Computed values

Crystal, Symmetry, System, Method, Remark, Result
NbOI2-type TaOClBr monolayer with Cl-bridged metal dimers (Cl and Br alternating on the bridges), -, "in a form with the metals paired across the other halogen, from a polar start, on its own relaxed lattice", r2SCAN+rVV10, not checked against measurements; it has no polar well, energy relative to the polar form -8.03 meV per 8-atom cell
"isolated Ru(ads) on biaxially strained Pt(111) (ε = −1.5%, compressive)", -, -, RPBE, the same calculation in r2SCAN+rVV10 missed its lab check on metal adatoms, adsorption energy from the free atom (negative if bound) -3.907 eV
Q³ α-cristobalite SiO2(101) surface (4.9 SiOH nm⁻²), -, "band of the O-H stretch of hydrogen-bonded OH bonded to Si (one mode per cell) at the reacting site after the step O-SiMe3* + AlCl3 → O-AlCl2* + SiMe3Cl (earlier: SiMe3(NMe2) binds at O-H and loses NMe2 as HNMe2), 1.6 nm² surface cell", rev-vdW-DF2, not checked against measurements; the product may have lower forms, "infrared intensity (per cell, field normal to the surface) 150 km/mol"
gaseous SiEt(OMe)2, -, name: ethyldimethoxosilicon, binary-encounter-Bethe (BEB) theory on G0W0 levels//ωB97X-D3(BJ), not checked against measurements, total electron-impact ionization cross section at 8 eV 0.0571 Å²; total electron-impact ionization cross section at 10 eV 0.329 Å²; total electron-impact ionization cross section at 12 eV 0.791 Å²; total electron-impact ionization cross section at 15 eV 2.49 Å²; total electron-impact ionization cross section at 20 eV 6.54 Å²; total electron-impact ionization cross section at 30 eV 12.6 Å²
"freestanding Hf0.5Zr0.5O2 membrane with (201) faces and 8 cation layers, derived from the antipolar orthorhombic Pbca polymorph", -, "10.0 x 5.2 x 5.1 Å reference cell for hkl, interleaved Hf and Zr planes, top and bottom surfaces each with 3 H2O adsorbed per 75 Å² cell", LDA on r2SCAN+rVV10 geometries, not checked against measurements, energy relative to the bulk monoclinic (P21/c) phase and free H2O at 0 K 159.8 meV per cation; energy of the crystal that it was cut from relative to the bulk monoclinic (P21/c) phase 26.8 meV per cation
aqueous cleavage of the Si-H bond of SiH2(NH2)-H (a cluster model of hydrogen-rich nitride or polysilazane) by water, -, "in neat water with 3 additional explicit waters, associative route", r2SCAN-D4/SMD//B3LYP-D4, this method missed its lab check, "Gibbs energy of the reactant complex relative to the separated reactants (25 °C) 11.5 kJ/mol; Gibbs energy of the first transition state relative to the separated reactants (Si-O forms and 4 H transfers, 25 °C) 53.6 kJ/mol; Gibbs energy of the intermediate relative to the separated reactants (adduct, 25 °C) -15.6 kJ/mol; Gibbs energy of the second transition state relative to the separated reactants (Si-H breaks and 2 H transfers, 25 °C) 62.9 kJ/mol; Gibbs energy of the product complex relative to the separated reactants (25 °C) -99.0 kJ/mol"
amorphous oxide of In and Ga in the atomic ratio 1:2, -, "O atom (bonded to 1 In and 2 Ga; 3.77 Å from the defect) at interstitial H (charge -1; as H on metal; nearest metals In at 1.8 Å, In at 2.0 Å, Ga at 2.7 Å, Ga at 2.9 Å and Ga at 3.0 Å)", DFT (r2SCAN), "not checked against measurements; a learned potential made the glass; usually not the lowest form at this charge; without the cell's charged background, about 0.2 eV higher per unit of positive charge; with the core hole its sign may differ", initial-state O 1s binding-energy shift (relative to its element's mean in the defect-free film) -0.29 eV; initial-state O 1s binding-energy shift (relative to the same atom without the defect) -0.09 eV
reaction Al(C2H5)(MeCp)* → Al(C2H5)* + (MeCp)* on Al-terminated D023-ZrAl3(110), -, -, rev-vdW-DF2, "this method missed its lab check; no saddle, as the path falls straight to the products; the top lies below the separated reactants or products", energy of the proposed path's top above the adsorbed reactant -0.06 eV
Mo(N(CH3)2)4 adsorbed on Si-terminated tetragonal MoSi2(112) precovered with 4.8 CH3 per nm², -, supercell area of 1.65 nm², optB88-vdW//rev-vdW-DF2, the same calculation in rev-vdW-DF2 missed its lab check on clean surfaces; an adsorbed state may be short-lived; it binds differently on the clean surface, change in adsorption energy from the clean surface (positive if weaker) 2.18 eV
ZnInGaO4, R3m, "Be dopant on a Ga site (Be_{Ga}), ordered approximant, net defect charge +1 e, 1×10²⁶ defects/m³, e-ph scattering omitted", PBEsol (partly with r2SCAN force constants) + T-matrix and Boltzmann transport, "the same calculation in r2SCAN missed its lab check on dopants that give free carriers; the real, disordered material conducts heat much less well", mean phonon-defect scattering rate from the mass change alone (0.5 THz) 0.0048 ns⁻¹; mean phonon-defect scattering rate from the mass change alone (1 THz) 0.074 ns⁻¹; mean phonon-defect scattering rate from the mass change alone (1.5 THz) 0.39 ns⁻¹; mean phonon-defect scattering rate from the mass change alone (2 THz) 0.90 ns⁻¹; mean phonon-defect scattering rate from the mass change alone (3 THz) 1.8 ns⁻¹; mean phonon-defect scattering rate from the mass change alone (4 THz) 5.4 ns⁻¹
Ge, -, "substitutional W (W_{Ge}), M_tot = 2 μ_B at q = 0, M_tot = 1 μ_B at q = -1", DD-r2SCAN, the spin is unsure, transition level above valence band (0/-1) 0.69 eV; transition level below conduction band (0/-1) 0.01 eV
GaP, -, "complex of a Mg dopant on a Ga site and a P monovacancy (Mg_{Ga}–V_{P}), charge -3, spin 1/2, about Cs symmetry, nucleus: Ga with 4 P at 2.35 to 2.38 Å, 4.17 Å from the atom with the most spin, mean of 2 alike", hybrid DFT (HSE06), the isotropic part lacks core polarization, isotropic ⁶⁹Ga hyperfine coupling a 130 MHz; axial ⁶⁹Ga hyperfine coupling b (A∥ = a + 2b) 6.43 MHz